Simulation summary

r2SCAN+rVV10 predicts that the reaction O-[C3H9Si]* + Co(iPr-amd)2 → O-Co(iPr-amd)* + [C3H9Si]iPr-amd (Co(iPr-amd)2 = bis(N,N'-diisopropylacetamidinato)cobalt) at a full inhibitor layer of (dimethylamino)trimethylsilane (bound by SiMe3(NMe2) + H* → SiC3H9* + C2H7N; 0.7 per nm²) on amorphous SiO2 with a methylated surface, used as a model of SiOCH, having 2.8 Si-CH3 and 1.4 OH per square nanometer (in-plane cell area 1.45 nm²) (remark: one patch of a glass that a learned potential made; the slab may have a lower form) has a Bader charge of the reacting O atom at the transition state of -1.62 e, a Bader charge of the reacting Si atom at the transition state of 2.99 e, a Bader charge of the reacting Co atom at the transition state of 1.25 e and a Bader charge of the reacting N atom at the transition state of -1.36 e.

r2SCAN+rVV10 predicts that the reaction O-H* + Hf(NMe2)4 → O-Hf(NMe2)3* + HNMe2 (Hf(NMe2)4 = tetrakis(dimethylamido)hafnium) at a full inhibitor layer of (3-aminopropyl)triethoxysilane (bound by APTES + H* → SiC7H18NO2* + C2H6O; 1.7 per nm²), less one molecule per cell, on OH-terminated amorphous HfO2 (6.7 OH nm⁻²) (in-plane cell area 1.19 nm²) (remark: one patch of a glass that a learned potential made; the reference layer relaxed to a lower form) has a Bader charge of the reacting O atom at the transition state of -1.33 e, a Bader charge of the reacting H atom at the transition state of 0.56 e, a Bader charge of the reacting Hf atom at the transition state of 2.49 e and a Bader charge of the reacting N atom at the transition state of -1.24 e.

r2SCAN+rVV10 predicts that the reaction Co(CO)2* + H2 → CoH(CO)2* + H* (with that H on an atom that held the fragment) on a-Al2O3 (7.2 OH/nm²) bearing O-Co(CO)2* formed by O-H* + CpCo(CO)2 → O-Co(CO)2* + CpH (in-plane cell area 1.11 nm²) (remark: one patch of a glass that a learned potential made; the slab has a lower form) has a Bader charge of the reacting O atom at the transition state of -1.59 e and a Bader charge of the reacting Co atom at the transition state of 0.83 e.

r2SCAN+rVV10 predicts that the reaction O-H* + MoO2Cl2 → O-MoO2Cl* + HCl at a full inhibitor layer of butylphosphonic acid (bound by BuPO3H2 → PC4H10O3* + H*; 2.8 per nm²), less one molecule per cell, on native cobalt oxide, modelled as wurtzite CoO(0001) with 5.7 bridging OH/nm² (in-plane cell area 1.40 nm²) has a Bader charge of the reacting O atom at the transition state of -1.12 e, a Bader charge of the reacting H atom at the transition state of 0.52 e, a Bader charge of the reacting Mo atom at the transition state of 2.64 e and a Bader charge of the reacting Cl atom at the transition state of -0.61 e.

r2SCAN+rVV10 gives the reaction [CH3O]* + Mo(CO)6 → [CH3O]Mo(CO)5* + CO at a full inhibitor layer of trimethoxy(phenyl)silane (bound by SiPh(OMe)3 → SiC8H11O2* + CH3O*; 1.1 per nm²) on clean TiN(100) (in-plane cell area 1.78 nm²) (remark: an unconfirmed saddle) a Bader charge of the reacting O atom at the transition state of -1.17 e, a Bader charge of the reacting Mo atom at the transition state of 1.48 e and a Bader charge of the reacting C atom at the transition state of 0.73 e.

r2SCAN+rVV10 predicts that the reaction Ru(tmm)(CO)3 → Ru(tmm)(CO)2* + CO (Ru(tmm)(CO)3 = tricarbonyl(trimethylenemethane)ruthenium) on rutile SnO2(110) bearing 4.7 on-top (terminal) OH and 4.7 bridging OH per square nanometre (in-plane cell area 1.29 nm²) (remark: sensitive to the slab's thickness) has a Bader charge of the reacting O atom at the transition state of -1.24 e, a Bader charge of the reacting Ru atom at the transition state of 0.88 e and a Bader charge of the reacting C atom at the transition state of 1.13 e.

r2SCAN+rVV10 gives the reaction Ru(dmpd)* + H2 → RuH(dmpd)* + H* (with that H on an atom that held the fragment) on amorphous Ta2O5 with 4.7 OH/nm² after O-H* + Ru(dmpd)2 → O-Ru(dmpd)* + Hdmpd (in-plane cell area 1.27 nm²) (remark: an unconfirmed saddle; one patch of a glass that a learned potential made; the precursor's own reaction is doubtful; the slab has a lower form) a Bader charge of the reacting O atom at the transition state of -1.18 e and a Bader charge of the reacting Ru atom at the transition state of 0.85 e.

r2SCAN+rVV10 predicts that the reaction O-H* + MoCl5 → O-MoCl4* + HCl at a full inhibitor layer of butanal (bound by butanal + H* → C4H9O*; 3.0 per nm²), less one molecule per cell, on hydroxylated monoclinic ZrO2(-111), with 4.5 bridging OH per nm² (1.33 nm² cell) has a Bader charge of the reacting O atom at the transition state of -1.10 e, a Bader charge of the reacting H atom at the transition state of 0.53 e, a Bader charge of the reacting Mo atom at the transition state of 2.18 e and a Bader charge of the reacting Cl atom at the transition state of -0.59 e.

r2SCAN+rVV10 gives the reaction C5H13O2Si* + H* → C3H8 + C2H6O2Si* at a full inhibitor layer of trimethoxy(propyl)silane (bound by Si(nPr)(OMe)3 + H* → SiC5H13O2* + CH4O; 2.0 per nm²) on amorphous WO3 with an OH density of 4.1 nm⁻², as a model of native W oxide (in-plane cell area 1.46 nm²) (remark: one patch of a glass that a learned potential made) a Bader charge of the reacting O atom at the transition state of -1.18 e, a Bader charge of the reacting H atom at the transition state of 0.38 e, a Bader charge of the reacting Si atom at the transition state of 3.24 e and a Bader charge of the reacting C atom at the transition state of -0.77 e.

r2SCAN+rVV10 gives the reaction MoCl5 → MoCl4* + Cl* at a full inhibitor layer of bis(dimethylamino)dimethylsilane (bound by SiMe2(NMe2)2 + H* → SiC4H12N* + C2H7N; 2.0 per nm²), less one molecule per cell, on a-MoO3 surface (4.1 OH nm⁻²) representing the native oxide of molybdenum (in-plane cell area 1.46 nm²) (remark: one patch of a glass that a learned potential made; the reference layer relaxed to a lower form) a Bader charge of the reacting O atom at the transition state of -1.01 e and a Bader charge of the reacting Cl atom at the transition state of -0.60 e.

r2SCAN+rVV10 gives the reaction C5H7N2* + H2O → IMe + OH* at a full inhibitor layer of 1,3-dimethylimidazol-2-ylidene (bound by IMe → C5H7N2* + ½ H2; 3.4 per nm²) on clean tungsten (110) surface (in-plane cell area 1.48 nm²) (remark: other bonds change too) a Bader charge of the reacting O atom at the transition state of -1.21 e and a Bader charge of the reacting H atom at the transition state of 0.50 e.